formula & system & theory & remark & result \\
\hline
Zr–O bond cleavage in Zr(OH)2F-OZr(OH)3 (a cluster model of ZrO2) by HF2⁻ in aqueous solution & 3 additional explicit waters, etchant concentration 1 mol L⁻¹, via initial coordination of the entering ligand to the metal, not the lowest route located & r2SCAN-D4/SMD//B3LYP-D4 & this method missed its lab check; the metal has fewer neighbors than in many solids, so may react far more easily than its film; the metal may hold too few waters; ωB97M-V's barriers on metals are below measured ones; forms with a further bridge, which can be much lower, were left out & ΔG‡ at 25 °C (maximum rise in G from the reactants or any prior minimum) 52.7 kJ/mol \\
combined attack of HF and H3O⁺ on a SiH2(OH)-GeH3 cluster representing SiGe with Si–Ge bond rupture in aqueous medium & 3 extra explicit H2O, [preassociated etchant] = 1 M, associative alternative to the lowest-energy path found & LC-ωPBE-D3(BJ)/SMD//B3LYP-D4 & this method missed its lab check; ωB97M-V's barriers for Ge and SiGe are far above those from measured etch rates & ΔG‡ at 25 °C (maximum rise in G from the reactants or any prior minimum) 120.6 kJ/mol \\
the aqueous cleavage of the Si-Si bond of SiF3-SiF3 (a cluster model of silicon) by water & 3 further explicit waters, in pure water, associative path & ωB97M-V/C-PCM//B3LYP-D4 & this method missed its lab check & ΔG‡ at 25 °C (maximum rise in G from the reactants or any prior minimum) 58.0 kJ/mol; log10 of the Eyring rate constant per bond (s⁻¹) in pure water at 25 °C 2.6 \\
Si-N bond-breaking reaction in wet etching of silicon nitride by aqueous H3PO4 plus H3O⁺ (cluster model Si(NHSiH3)2F-NHSiH3) & 3 extra explicit H2O, [preassociated etchant] = 1 M, associative alternative to the lowest-energy path found & ωB97M-V/C-PCM//B3LYP-D4 & this method missed its lab check; ωB97M-V's Si-N barriers are far below those from measured etch rates & ΔG‡ at 25 °C (maximum rise in G from the reactants or any prior minimum) 49.3 kJ/mol \\
splitting of the Si–N linkage of Si(NH2)(OH)2-N(SiH3)2 (a molecular model of silicon nitride) by a pair of HF molecules in aqueous media & 3 extra explicit H2O, [preassociated etchant] = 1 M, associative alternative to the lowest-energy path found & PBE0-D3(BJ)/SMD//B3LYP-D4 & this method missed its lab check; ωB97M-V's Si-N barriers are far below those from measured etch rates & ΔG‡ at 25 °C (maximum rise in G from the reactants or any prior minimum) 31.0 kJ/mol \\
water attack on cluster-modeled SiBN (SiF3-NHBH2) with Si-N bond rupture in aqueous solution & 3 additional explicit water molecules, pure water, associative pathway, not the lowest one found & PBE0-D3(BJ)/SMD//B3LYP-D4 & this method missed its lab check; rough, as a constrained structure stands in for a saddle; a structure keeps a stray imaginary mode; ωB97M-V's Si-N barriers are far below those from measured etch rates & ΔG‡ at 25 °C (maximum rise in G from the reactants or any prior minimum) 47.6 kJ/mol \\
cleavage of the Ti-N linkage between Ti(NH2)3 and NHTi(NH2)3 by H3PO4 in aqueous solution (cluster model of a nitrogen-rich Ti nitride) & 3 extra explicit H2O, [etchant] = 1 M, incoming ligand coordinates to the metal first & ωB97M-V/C-PCM//B3LYP-D4 & this method missed its lab check; the metal has fewer neighbors than in many solids, so may react far more easily than its film; the metal may hold too few waters; ωB97M-V's barriers on metals are below measured ones; forms with a further bridge, which can be much lower, were left out & ΔG‡ at 25 °C (maximum rise in G from the reactants or any prior minimum) 48.0 kJ/mol; log10(k_Eyring/s⁻¹) per bond at 25 °C with 1 mol/L etchant 4.4 \\
aqueous-phase Ge–Ge cleavage reaction of Ge(OH)2F-GeH3 (a cluster model for Ge) with HF & 3 additional explicit water molecules, 1 M etchant, associative pathway, not the lowest path found & PBE0-D3(BJ)/SMD//B3LYP-D4 & this method missed its lab check; the vibrations don't confirm a saddle; ωB97M-V's barriers for Ge and SiGe are far above those from measured etch rates & ΔG‡ at 25 °C (maximum rise in G from the reactants or any prior minimum) 171.0 kJ/mol \\
aqueous reaction in which F⁻ breaks the Ge-Ge bond of the Ge model cluster Ge(GeH3)(OH)F-GeH3 & 3 additional explicit water molecules, 1 M etchant, associative pathway, not the lowest path found & ωB97M-V/C-PCM//B3LYP-D4 & this method missed its lab check; rough, as a constrained structure stands in for a saddle; ωB97M-V's barriers for Ge and SiGe are far above those from measured etch rates & ΔG‡ at 25 °C (maximum rise in G from the reactants or any prior minimum) 111.7 kJ/mol \\
reaction in which H2SO5 in water oxidizes the germanium–silicon bond of the SiGe model cluster GeH3-SiH3 & 3 extra explicit H2O, preassociated etchant at 1 mol/L, concerted oxidation & ωB97M-V/C-PCM//B3LYP-D4 & this method missed its lab check; ωB97M-V's barriers for Ge and SiGe are far above those from measured etch rates & ΔG‡ at 25 °C (maximum rise in G from the reactants or any prior minimum) 151.4 kJ/mol; common logarithm of the transition-state theory (TST) rate per bond per second with 1 molar pre-associated etchant at 25 °C -13.7 \\
aqueous cleavage of the Si-O bond of Si(OH)2-O in the ring Si(OH)2O(SiH2O)3 (a cluster model of SiO2) by HF2⁻ with NH4⁺ & with 3 extra water molecules treated explicitly, 1 mol L⁻¹ preassembled etchant, via an associative pathway & LC-ωPBE-D3(BJ)/SMD//B3LYP-D4 & this method missed its lab check & ΔG‡ at 25 °C (maximum rise in G from the reactants or any prior minimum) 48.2 kJ/mol; common logarithm of the transition-state theory (TST) rate per bond per second with 1 molar pre-associated etchant at 25 °C 4.4 \\
cleavage of Si-O in Si(CF3)(OH)2-OSiH3 by HF in water, Si(CF3)(OH)2-OSiH3 being a cluster model of either a low-k film or a silane monolayer & 3 additional explicit water molecules, 1 M etchant, associative pathway, not the lowest path found & ωB97M-V/C-PCM//B3LYP-D4 & this method missed its lab check & ΔG‡ at 25 °C (maximum rise in G from the reactants or any prior minimum) 38.5 kJ/mol \\
the aqueous cleavage of the Hf-N bond of HfF3-NHHf(OH)3 (a cluster model of the oxidised surface of a nitride of Hf) by HF & 3 further explicit waters, etchant at 1 mol/L, a path on which the metal first binds the new group & r2SCAN-D4/SMD//B3LYP-D4 & this method missed its lab check; the metal has fewer neighbors than in many solids, so may react far more easily than its film; the metal may hold too few waters; ωB97M-V's barriers on metals are below measured ones; forms with a further bridge, which can be much lower, were left out & ΔG‡ at 25 °C (maximum rise in G from the reactants or any prior minimum) 64.4 kJ/mol; log10(k_Eyring/s⁻¹) per bond at 25 °C with 1 mol/L etchant 1.5 \\
the aqueous cleavage of the In-As bond of In(OH)2(H2O)-AsH2 (a cluster model of InAs) by HF & no further explicit waters, etchant at 1 mol/L, a path on which the metal first binds the new group & PBE0-D3(BJ)/SMD//B3LYP-D4 & this method missed its lab check; the metal has fewer neighbors than in many solids, so may react far more easily than its film; the metal may hold too few waters; ωB97M-V's barriers on metals are below measured ones & overall free-energy barrier ΔG‡ (25 °C, largest climb from the reactants or any earlier minimum, even an off-pathway one) 102.9 kJ/mol; log10(k_Eyring/s⁻¹) per bond at 25 °C with 1 mol/L etchant -5.2 \\
aqueous-phase reaction of HF with SiF3-SiH2SiH3 (Si cluster model) that breaks the Si-Si bond & associative pathway, 3 additional explicit waters, etchant concentration 1 mol/L & r2SCAN-D4/SMD//B3LYP-D4 & this method missed its lab check; B3LYP-D4 and ωB97M-V disagree, so the saddle may be misplaced & ΔG‡ at 25 °C (maximum rise in G from the reactants or any prior minimum) 84.5 kJ/mol; log10(k_Eyring/s⁻¹) per bond at 25 °C with 1 mol/L etchant -2.0 \\
Si-O scission by HF2⁻(aq) in Si(C2H5)(CH3)2-OSiH3 (silylated oxide/low-k cluster model) & associative pathway, 3 additional explicit waters, etchant concentration 1 mol/L & ωB97M-V/C-PCM//B3LYP-D4 & this method missed its lab check & ΔG‡ at 25 °C (maximum rise in G from the reactants or any prior minimum) 93.7 kJ/mol; log10(k_Eyring/s⁻¹) per bond at 25 °C with 1 mol/L etchant -3.6 \\
Si–N bond-breaking reaction of water, assisted by H3PO4, with the SiH-NH corner unit of a silicon nitride model cage (Si4(NH)6, remaining corners bearing H) in aqueous medium & 3 additional explicit water molecules, 1 M etchant, associative pathway, not the lowest path found & ωB97M-V/C-PCM//B3LYP-D4 & this method missed its lab check; ωB97M-V's Si-N barriers are far below those from measured etch rates & ΔG‡ at 25 °C (maximum rise in G from the reactants or any prior minimum) 25.7 kJ/mol \\
aqueous Si-O bond rupture in the Si(NH2)3-OSiH3 cluster model of Si oxynitride with H2PO4⁻ as the etching species & 3 additional explicit water molecules, 1 M etchant, associative pathway, not the lowest path found & ωB97M-V/C-PCM//B3LYP-D4 & this method missed its lab check & ΔG‡ at 25 °C (maximum rise in G from the reactants or any prior minimum) 94.8 kJ/mol \\
aqueous-phase reaction of HF2⁻ and NH4⁺ with the silicon cluster model SiH(OH)2-SiH3 that breaks the Si–Si bond & with 3 extra water molecules treated explicitly, 1 mol L⁻¹ preassembled etchant, via an associative pathway & ωB97M-V/SMD//B3LYP-D4 & this method missed its lab check & ΔG‡ at 25 °C (maximum rise in G from the reactants or any prior minimum) 58.9 kJ/mol; common logarithm of the transition-state theory (TST) rate per bond per second with 1 molar pre-associated etchant at 25 °C 2.5 \\
Hf–O bond cleavage in Hf(OH)F2-OHf(OH)3 (a cluster model of HfO2) by HF2⁻ in aqueous solution & 3 extra explicit H2O, [etchant] = 1 M, incoming ligand coordinates to the metal first & LC-ωPBE-D3(BJ)/SMD//B3LYP-D4 & this method missed its lab check; the metal has fewer neighbors than in many solids, so may react far more easily than its film; the metal may hold too few waters; ωB97M-V's barriers on metals are below measured ones; forms with a further bridge, which can be much lower, were left out & ΔG‡ at 25 °C (maximum rise in G from the reactants or any prior minimum) 61.8 kJ/mol; log10(k_Eyring/s⁻¹) per bond at 25 °C with 1 mol/L etchant 2.0 \\
the aqueous cleavage of the Ge-Si bond of GeH2(OH)-SiH3 (a cluster model of SiGe) by NH2O⁻ & 3 further explicit waters, etchant at 1 mol/L, an alternative to the lowest path found, direct path with no adduct & ωB97M-V/SMD//B3LYP-D4 & this method missed its lab check; rough, as a constrained structure stands in for a saddle; ωB97M-V's barriers for Ge and SiGe are far above those from measured etch rates & ΔG‡ at 25 °C (maximum rise in G from the reactants or any prior minimum) 87.4 kJ/mol \\
SnF3-OSi(OH)3 (cluster model of tin silicate) undergoing acid hydrolysis of its Sn-O bond by H3O⁺ in water & hydrolysis in 1 M etchant with 3 extra explicit solvent waters & PBE0-D3(BJ)/SMD//B3LYP-D4 & this method missed its lab check; the metal has fewer neighbors than in many solids, so may react far more easily than its film; the metal may hold too few waters; ωB97M-V's barriers on metals are below measured ones; forms with a further bridge, which can be much lower, were left out & ΔG‡ at 25 °C (maximum rise in G from the reactants or any prior minimum) 58.4 kJ/mol; log10(k_Eyring/s⁻¹) per bond at 25 °C with 1 mol/L etchant 2.6 \\
Si–O bond scission in Si(OH)F2-OSiH3, a molecular model of SiO2, via acidic hydrolysis with H3O⁺ in water & microsolvated with 1 extra explicit H₂O, c(etchant) = 1 mol L⁻¹, associative mechanism, an alternative to the lowest path found & ωB97M-V/SMD//B3LYP-D4 & this method missed its lab check; with so few waters the barrier may be far off & ΔG‡ at 25 °C (maximum rise in G from the reactants or any prior minimum) 104.0 kJ/mol \\
scission of the silicon–oxygen bond of Si(OH)3-OC(O)CH3, a cluster model of deposited SiO2, by H3PO4 in water & associative pathway, 3 additional explicit waters, etchant concentration 1 mol/L & r2SCAN-D4/SMD//B3LYP-D4 & this method missed its lab check & ΔG‡ at 25 °C (maximum rise in G from the reactants or any prior minimum) 29.1 kJ/mol; log10(k_Eyring/s⁻¹) per bond at 25 °C with 1 mol/L etchant 7.7 \\
HF2⁻-induced Si–Si bond breaking in water at a Si(OH)2-Si edge position of the H-passivated Si10 cage mimicking Si(100) & 3 additional explicit water molecules, 1 M etchant, associative pathway, not the lowest path found & ωB97M-V/C-PCM//B3LYP-D4 & this method missed its lab check & ΔG‡ at 25 °C (maximum rise in G from the reactants or any prior minimum) 66.4 kJ/mol \\
reaction in which H2O2 in water oxidizes the germanium–silicon bond of the SiGe model cluster GeH(OH)2-SiH3 & 3 extra explicit H2O, [etchant] = 1 M, multistep oxidation pathway & ωB97M-V/C-PCM//B3LYP-D4 & this method missed its lab check; ωB97M-V's barriers for Ge and SiGe are far above those from measured etch rates & ΔG‡ at 25 °C (maximum rise in G from the reactants or any prior minimum) 76.5 kJ/mol; log10(k_Eyring/s⁻¹) per bond at 25 °C with 1 mol/L etchant -0.6 \\
rupture of the Hf–O linkage of HfF3–OSi(OH)3 (a molecular model of hafnium silicate) on reaction with HF in water & 3 additional explicit waters, etchant concentration 1 mol L⁻¹, via initial coordination of the entering ligand to the metal, not the lowest route located & ωB97M-V/C-PCM//B3LYP-D4 & this method missed its lab check; the metal has fewer neighbors than in many solids, so may react far more easily than its film; the metal may hold too few waters; ωB97M-V's barriers on metals are below measured ones; forms with a further bridge, which can be much lower, were left out & ΔG‡ at 25 °C (maximum rise in G from the reactants or any prior minimum) 35.5 kJ/mol \\
aqueous-phase indium–arsenic bond oxidation of In(OH)2(H2O)-AsH2 (a model cluster for InAs) with H2O2 as the oxidizing agent and H3O⁺ present & extra explicit H2O: 3, etchant: 1 M and preassociated, oxidation: multistep & ωB97M-V/SMD//B3LYP-D4 & this method missed its lab check; B3LYP-D4 and ωB97M-V disagree, so the saddle may be misplaced; probably too high, as this functional overestimates saddles with a long O-O bond; the metal has fewer neighbors than in many solids, so may react far more easily than its film; the metal may hold too few waters; ωB97M-V's barriers on metals are below measured ones & ΔG‡ at 25 °C (maximum rise in G from the reactants or any prior minimum) 109.8 kJ/mol; common logarithm of the transition-state theory (TST) rate per bond per second with 1 molar pre-associated etchant at 25 °C -6.4 \\
cleavage of the Si–O bond in Si(OH)3-OH by aqueous H3PO4 & no additional explicit waters, 1 M etchant, associative pathway & DLPNO-CCSD(T)/CBS//B3LYP-D4 plus ωB97M-V/SMD solvation & this method missed its lab check & ΔG‡ at 25 °C (maximum rise in G from the reactants or any prior minimum) 65.1 kJ/mol; log10(k_Eyring/s⁻¹) per bond at 25 °C with 1 mol/L etchant 1.4 \\
reaction of the SiGe model cluster Ge(SiH3)2(OH)-SiH3 with HF2⁻ and NH4⁺ in water that breaks the Ge–Si bond & microsolvated by 3 additional H2O, c(preassociated etchant) = 1 mol/L, direct path without an adduct & ωB97M-V/C-PCM//B3LYP-D4 & this method missed its lab check; ωB97M-V's barriers for Ge and SiGe are far above those from measured etch rates & ΔG‡ at 25 °C (maximum rise in G from the reactants or any prior minimum) 156.9 kJ/mol; common logarithm of the transition-state theory (TST) rate per bond per second with 1 molar pre-associated etchant at 25 °C -14.7 \\
the aqueous cleavage of the Si-H bond of Si(OSiH3)2(SiH3)-H (a cluster model of silicon's native oxide) by NH2O⁻ & 3 further explicit waters, etchant at 1 mol/L, an alternative to the lowest path found, associative path & LC-ωPBE-D3(BJ)/SMD//B3LYP-D4 & this method missed its lab check; rough, as a constrained structure stands in for a saddle & ΔG‡ at 25 °C (maximum rise in G from the reactants or any prior minimum) 54.6 kJ/mol \\
aqueous cleavage of the Hf-O bond of Hf(OH)3-OY(OH)2(H2O) (a cluster model of doped or mixed HfO2) by acid hydrolysis with H3O⁺ & hydrolysis in 1 M etchant with 3 extra explicit solvent waters & r2SCAN-D4/SMD//B3LYP-D4 & this method missed its lab check; the metal has fewer neighbors than in many solids, so may react far more easily than its film; the metal may hold too few waters; ωB97M-V's barriers on metals are below measured ones; forms with a further bridge, which can be much lower, were left out & ΔG‡ at 25 °C (maximum rise in G from the reactants or any prior minimum) 43.3 kJ/mol; log10(k_Eyring/s⁻¹) per bond at 25 °C with 1 mol/L etchant 5.2 \\